First-principles data

hybrid DFT (HSE06) gives fluoro-tremolite Ca2Mg5Si8O22F2 a theoretical E_g (direct) of 7.06 eV.

hybrid DFT (HSE06) gives delafossite AgScO2 a theoretical E_g (direct) of 4.16 eV.